| Crystal | Space group | Theory | Remark | Result |
|---|---|---|---|---|
| ZnSiP | C2/m | r2SCAN | - | field gradient Vzz (Zn) 13.8 ×10²¹ V/m²; field gradient's asymmetry (Zn) 0.05; quadrupole coupling size (Zn) 40.6 MHz; highest NQR line (Zn) 12.2 MHz; field gradient Vzz (Si) 1.54 ×10²¹ V/m²; field gradient's asymmetry (Si) 0.08 |
| Ba2SrY2Cu2PtO10 | C2/m | r²SCAN+U | - | sizes of spin moments (with spin-orbit coupling, Cu) 0.64 μB |
| C4H14Li2O12P4 | C2/c | r²SCAN+rVV10 | - | field gradient Vzz (P) 3.88 ×10²¹ V/m²; field gradient's asymmetry (P) 0.99 |
| PdPt3Au | C2/m | r2SCAN | - | nearest neighbours (Pt–Pt) 2.70 Å; nearest neighbours (Pd–Pt) 2.72 Å; nearest neighbours (Au–Au) 2.75 Å |
| Zn2SiO4-V | - | r2SCAN | - | nearest neighbours (Si–O) 1.64 Å; nearest neighbours (Zn–O) 2.05 Å |
| BaSrPdPt | Amm2 | r2SCAN | - | volume 28 Å³/atom |
| Ca2Cu4SnAs3 | P-4m2 | r2SCAN | - | elastic constant (C11) 116 GPa; elastic constant (C12) 70.4 GPa; elastic constant (C13) 58.3 GPa; elastic constant (C33) 145 GPa; elastic constant (C44) 33.4 GPa; elastic constant (C66) 35.7 GPa |
| Au4Al | P213 | r2SCAN | metallic, and in good metals electrons carry most of the heat | electronic thermal conductivity by Wiedemann Franz at 300 K 15 W/(m K); bulk over shear modulus 7.57; longitudinal sound speed 3.24 km/s; transverse sound speed 1.09 km/s; mean sound speed 1.24 km/s; Debye temperature 143 K; minimum lattice thermal conductivity 0.46 W/(m K) |
| Zr2NiAs | P21/m | r2SCAN | metallic, and in good metals electrons carry most of the heat | electronic thermal conductivity by Wiedemann Franz at 300 K 15 W/(m K); bulk over shear modulus 1.84; longitudinal sound speed 5.92 km/s; transverse sound speed 3.32 km/s; mean sound speed 3.69 km/s; Debye temperature 423 K; minimum lattice thermal conductivity 1.0 W/(m K) |
| VFe4Ga | C2/m | r2SCAN | - | volume 12 Å³/atom |
| inverse Heusler Fe2CuAl | - | r2SCAN | - | interband ε2 (0.5 eV) 12; interband ε2 (0.75 eV) 19; interband ε2 (1 eV) 16; interband ε2 (1.25 eV) 10; interband ε2 (1.5 eV) 9.7; interband ε2 (2 eV) 16 |
| MgCu5Au7 | Imm2 | r2SCAN | - | mean Bader basin volume (Mg) 6.6 Å³; mean Bader basin volume (Cu) 11.2 Å³; mean Bader basin volume (Au) 20.3 Å³ |
| RbNpO3 | Pm-3m | r2SCAN | - | formation energy -2.9 eV/atom |
| BaRuO4F | P-1 | r2SCAN | - | mean Bader charge (Ba) 1.72 e; mean Bader charge (Ru) 2.28 e; mean Bader charge (O) -0.79 e; mean Bader charge (F) -0.82 e |
| CmCoH6 | R-3m | r2SCAN | - | electrons per atom (filled shells, Cm 6d) 1.9; band centre from the valence band top (filled shells, Cm 6d) -3.79 eV; electrons per atom (filled shells, Cm 5f) 7.1; band centre from the valence band top (filled shells, Cm 5f) -2.74 eV; electrons per atom (filled shells, Co 3d) 7.9; band centre from the valence band top (filled shells, Co 3d) -1.67 eV |
| ZrPdGa5 | P4/mmm | r2SCAN | - | resistivity times mean free path along worst axis 22.5 ×10⁻¹⁶ Ω m² |
| Sc2Pt4Al3 | Cmce | r2SCAN | - | width of hyperbolic range 0.00 eV; mean interband ε2 from 800 to 2500 nm 41 |
| Y3ScPd2 | Immm | r2SCAN | - | states at the Fermi level per eV per atom of its element (Y 4d) 1.43; states at the Fermi level per eV per atom of its element (Sc 3d) 1.22; states at the Fermi level per eV per atom of its element (Pd 4d) 0.15 |
| BaAgB3S6 | Cc | HSE06 | - | theoretical least direct gap 3.43 eV; theoretical band gap with spin-orbit coupling 3.30 eV |
| Zr3I2Br4 | P3m1 | r²SCAN+rVV10 | - | mean electron effective mass 0.70 m_e |
| Cs2RbCa2F7 | I4/mmm | r²SCAN shifted to the HSE06 gap | - | refractive index at long wavelengths 1.48; electronic permittivity 2.18; refractive index at 589 nm 1.49; birefringence at long wavelengths 0.002; birefringence at 589 nm 0.002; Abbe number 88 |
| La4Y3 | I4/mmm | r2SCAN | - | nearest neighbours (Y–Y) 3.56 Å; nearest neighbours (La–Y) 3.67 Å; nearest neighbours (La–La) 3.73 Å |
| KMgI2Cl | P21/m | r²SCAN+rVV10 | - | nearest neighbours (Mg–Cl) 2.36 Å; nearest neighbours (Mg–I) 2.92 Å; nearest neighbours (K–Cl) 3.00 Å |
| Ga2TeSeS | Cc | r²SCAN+rVV10 | - | distance to the next valence band 0.89 eV |